First-principles data

Calculations on tetragonal LaTiIr2Ga (#119) with r2SCAN yield a Drude plasma energy ħΩ_p of 3.53 eV, a square root of the mean-square Fermi velocity of 3.60 ×10⁵ m/s, a ρλ of 14.9 ×10⁻¹⁶ Ω m², a min. plasma freq. of 2.55 eV, a maximum plasma energy ħω_p of 3.93 eV and a resistivity–mean free path product along the best axis of 12.1 ×10⁻¹⁶ Ω m².

With r2SCAN, we obtain for MoSi2-type Ti2Pd (#139) a Drude plasma energy ħΩ_p of 4.60 eV, a square root of the mean-square Fermi velocity of 4.74 ×10⁵ m/s, a ρλ of 11.2 ×10⁻¹⁶ Ω m², a min. plasma freq. of 3.98 eV, a maximum plasma energy ħω_p of 4.88 eV and a resistivity–mean free path product along the best axis of 10.1 ×10⁻¹⁶ Ω m².

Calculations on ScMgPdZn (F-43m) with r2SCAN yield a Drude plasma energy ħΩ_p of 5.93 eV, a square root of the mean-square Fermi velocity of 6.64 ×10⁵ m/s and a ρλ of 9.60 ×10⁻¹⁶ Ω m².

With r2SCAN, we obtain for tetragonal Ca2Au3ZnGe4 (#115) a Drude plasma energy ħΩ_p of 4.71 eV, a square root of the mean-square Fermi velocity of 7.43 ×10⁵ m/s, a ρλ of 17.2 ×10⁻¹⁶ Ω m², a min. plasma freq. of 3.82 eV, a maximum plasma energy ħω_p of 5.10 eV and a resistivity–mean free path product along the best axis of 15.0 ×10⁻¹⁶ Ω m².

Calculations on Rb3Li2AgF9 (P-3m1) with r2SCAN yield a Drude plasma energy ħΩ_p of 0.56 eV, a square root of the mean-square Fermi velocity of 0.67 ×10⁵ m/s, a ρλ of 112 ×10⁻¹⁶ Ω m², a min. plasma freq. of 0.26 eV, a maximum plasma energy ħω_p of 0.67 eV and a resistivity–mean free path product along the best axis of 82.2 ×10⁻¹⁶ Ω m².

Calculations on tetragonal SrPd2B2C (#139) with r2SCAN yield a Drude plasma energy ħΩ_p of 3.78 eV, a square root of the mean-square Fermi velocity of 5.36 ×10⁵ m/s, a ρλ of 21.2 ×10⁻¹⁶ Ω m², a min. plasma freq. of 3.66 eV, a maximum plasma energy ħω_p of 3.83 eV and a resistivity–mean free path product along the best axis of 19.2 ×10⁻¹⁶ Ω m².

With r2SCAN, we obtain for monoclinic LaCu11Ga (#12) a Drude plasma energy ħΩ_p of 4.31 eV, a square root of the mean-square Fermi velocity of 5.48 ×10⁵ m/s, a ρλ of 15.5 ×10⁻¹⁶ Ω m², a min. plasma freq. of 3.56 eV, a maximum plasma energy ħω_p of 4.66 eV and a resistivity–mean free path product along the best axis of 13.5 ×10⁻¹⁶ Ω m².

With r2SCAN, we obtain for monoclinic Ca6LaZn2 (#12) a Drude plasma energy ħΩ_p of 2.14 eV, a square root of the mean-square Fermi velocity of 2.65 ×10⁵ m/s, a ρλ of 30.9 ×10⁻¹⁶ Ω m², a min. plasma freq. of 1.71 eV, a maximum plasma energy ħω_p of 2.51 eV and a resistivity–mean free path product along the best axis of 25.3 ×10⁻¹⁶ Ω m².

With r2SCAN, we obtain for orthorhombic Ca6PtAg (#38) a Drude plasma energy ħΩ_p of 3.16 eV, a square root of the mean-square Fermi velocity of 4.21 ×10⁵ m/s, a ρλ of 22.4 ×10⁻¹⁶ Ω m², a min. plasma freq. of 2.89 eV, a maximum plasma energy ħω_p of 3.51 eV and a resistivity–mean free path product along the best axis of 19.0 ×10⁻¹⁶ Ω m².

With r2SCAN, we obtain for monoclinic Ca4IrSb (#15) a Drude plasma energy ħΩ_p of 1.78 eV, a square root of the mean-square Fermi velocity of 3.12 ×10⁵ m/s, a ρλ of 51.0 ×10⁻¹⁶ Ω m², a min. plasma freq. of 1.40 eV, a maximum plasma energy ħω_p of 2.05 eV and a resistivity–mean free path product along the best axis of 37.4 ×10⁻¹⁶ Ω m².

Calculations on Ni2InSn (Pmm2) with r2SCAN yield a Drude plasma energy ħΩ_p of 4.46 eV, a square root of the mean-square Fermi velocity of 4.84 ×10⁵ m/s, a ρλ of 13.8 ×10⁻¹⁶ Ω m², a min. plasma freq. of 3.09 eV, a maximum plasma energy ħω_p of 6.33 eV and a resistivity–mean free path product along the best axis of 7.91 ×10⁻¹⁶ Ω m².

With r2SCAN, we obtain for tetragonal Sr2Ca4As3F2 (#139) a Drude plasma energy ħΩ_p of 1.91 eV, a square root of the mean-square Fermi velocity of 3.40 ×10⁵ m/s, a ρλ of 49.1 ×10⁻¹⁶ Ω m², a min. plasma freq. of 0.36 eV, a maximum plasma energy ħω_p of 2.32 eV and a resistivity–mean free path product along the best axis of 33.3 ×10⁻¹⁶ Ω m².